Calculated properties

TASK run on B6NP5 (space group Pmm2, #25) finished: hole mass (harmonic mean over directions) = 0.250 m_e, median energy of the optical transitions = 7.107 eV
PBEsol run on AgPt8 (space group I4/mmm, #139) finished: density of states within about 0.2 eV of the Fermi level = 1.482 states/eV per atom
HSE06 run on CsRb2Ag3As2 (space group R-3m), -1.5% biaxial strain in the (0001) plane finished: volume = 31 Å³/atom
PBEsol run on Cd2S2Se3TeZn4 (space group Cm, #8), ε_[001] = +1%, uniaxial finished: mean electron mass = 0.09 m_e
LDA run on Cd5STe4 (space group Imm2, #44) finished: calculated smallest direct gap = 0.359 eV
r2SCAN+rVV10 run on NaYbO2 (space group R-3m) finished: volume = 13 Å³/atom
HSE06 run on Al9N2Tl3 (space group P-3m1, #164) finished: lowest optical phonon at the zone centre (negative if imaginary) = -182.5 cm⁻¹
PET-OMat-S (machine-learned potential) run on Nb6Re7 (space group R-3m, #166) finished: volume = 17 Å³/atom
r2SCAN-L run on AlB2-type tantalum diboride, shear strain of +1.2% between the [0001] and [11-20] directions finished: density of states within about 0.2 eV of the Fermi level = 0.350 states/eV per atom, mean Fermi velocity = 8.469 10⁵ m/s, energy relative to the unstrained cell = 0.895 meV/atom, shear stress = 2.538 GPa
HSE03 run on Al4NbPt2Ta2 (space group C222, #21), pressurized to 4 GPa finished: density of states within about 0.2 eV of the Fermi level = 0.634 states/eV per atom
PBEsol+DMFT run on C4LaNi2 (space group I4_1/amd, #141) finished: largest lasting moment of a d shell in the paramagnet = 0.042 μB, largest instantaneous moment of a d shell = 0.925 μB, mass enhancement of the quasiparticles = 1.063
PET-OMAD-S (machine-learned potential) run on Ta3GaC2 (space group P63/mmc) finished: bulk modulus = 213 GPa
PBEsol run on FeNi9Zn2 (space group P4/mmm, #123), pressurized to 7.5 GPa finished: net moment = 0.5 μB/atom
MACE-MPA-0 (machine-learned potential) run on CrFeTa2 (space group P4/mmm, #123) finished: volume = 15 Å³/atom
r2SCAN run on RhTiV (space group P2/c, #13), pressurized to 20 GPa finished: longest distance from Ti to its first shell of neighbours = 3.103 Å, change in volume = -8.585 %
HSE06 run on TiRuAl5 (space group P4/mmm), -2% biaxial strain in the (001) plane finished: calculated band gap = 0.0 eV